Computed values

PBE+D3 run on Mg3P2 (space group Pn-3m), (111) surface, 10.4 Å film finished: EA = 2.62 eV